SiH2Cl2 adsorbed on GaN(10-10), with one F on each top Ga and one H on each top N, 1.01 intact molecules per nm² by r²SCAN+rVV10 (remark: at best metastable, as a reacted form is lower in r2SCAN+rVV10) → min. nonbonded d(Cl···H), Cl in adsorbate, H in surface 2.73 Å, largest change in Si–Cl bond distance upon adsorption 0.009 Å, largest change in Si–H bond distance upon adsorption -0.006 Å